DFT results

beta-MoSi2 (space group P6222), interstitial B
functional: r2SCAN
remark: this charge state isn't settled; may be far off, from a poor partition
Bader charge of the B atom (defect charge +3): -2.35 e
Bader charge of the B atom (defect charge +1): -2.44 e

β-gallium sesquioxide, B atom occupying a Ga lattice site (B_Ga), 4i Wyckoff site, 4 O neighbours, mean distance 1.85 Å
functional: r2SCAN
Bader charge of the B atom (defect charge 0): 2.42 e